DFT results

When Na₂TlPSe₄ in I4̄2m, #121 is calculated with DSH, the theoretical lowest direct band-gap energy E_dir is 3.340 eV.
When NiGeO₃ in R3̄, #148 (R3̄ atomic arrangement with 25% mixed pairs) is calculated with HSE, the theoretical bandgap is 4.68 eV.